* cubic TaIrCo4 (No. 216), biaxially strained by +1.5% in the (001) plane, cell otherwise fixed: r²SCAN (remark: doubtful) local orbital moment on the most magnetic species 0.070 μ_B, strain-induced change in total energy 9.124 meV/atom, mean in-plane stress σ∥ (positive = tensile) 7.864 GPa
* tetragonal HfZrIr2Co2In2 (No. 115): LDA local orbital moment on the most magnetic species 0.026 μ_B, Poisson's ratio (Voigt–Reuss–Hill average) 0.370, longitudinal sound velocity vl (polycrystalline) 4.573 km s⁻¹, polycrystalline shear wave velocity 2.078 km s⁻¹, Debye temperature from elastic constants 279.6 K
* cubic MnRuRhGe (No. 216), (001) plane strained biaxially by -1%: LDA local orbital moment on the most magnetic species 0.043 μ_B, strain-induced change in total energy 2.591 meV/atom, mean in-plane stress σ∥ (positive = tensile) -3.073 GPa
* cubic MnPd2In (No. 225): PBEsol local orbital moment on the most magnetic species 0.012 μ_B